Simulation summary

Within DFT-r2SCAN, the Y$_4$GaN$_3$(21$\bar{3}$0) surface [P6$_3$/mmc, No. 194] is found to have a specific surface energy of 1.46 J/m².

Hf$_{12}$Si$_{13}$ [P2/m, No. 10] was studied in DFT-r2SCAN, where its net magnetic moment μ equals 0.00 μB/atom.

The (001) surface of Cu4ZnGa2GeS8 [P-42m] was studied in r2SCAN+rVV10 (remark: may be polar), where its specific surface energy equals 1.44 J/m².

Zr$_3$B$_2$CS$_2$ [P3m1, No. 156] was studied in DFT-r2SCAN, where its net magnetic moment μ equals 0.00 μB/atom.

Within DFT-r2SCAN, InZr$_4$N$_5$ [R$\bar{3}$m, No. 166] is found to have an atomic volume of 13.6 A^3/atom.

Within r2SCAN+rVV10, ScVTe$_2$ [P$\bar{3}$m1, No. 164] is found to have a computed band gap of 0.00 eV.

A neutral Va$_\text{Te}$ center in Ba$_4$As$_2$Te [I$\bar{4}$2d, No. 122] was studied in r2SCAN+rVV10, where its ΔM$_{tot}$ per vacancy equals 0.00 Bohr magnetons.

Within PET-MAD, on structures that it relaxed and DFT didn't, the (100) surface of TiWO4 [I41md] (remark: on (100), N next to W, H to Ti) is found to have a MLIP activation barrier E$_a$ for NH$_3$ dissociation from the gas phase at MLIP-optimized geometries of 0.37 eV, a NH$_3$ dissociation barrier from the adsorbed state, with energies and relaxed structures from a machine-learned interatomic potential of 2.40 eV, a transition-state energy for NH$_3$ dissociation (MLIP energies and geometries) of 0.37 eV and a machine-learned force field (MLFF) energy of side-by-side NH$_3$ dissociation products at MLFF-optimized geometries of -0.17 eV.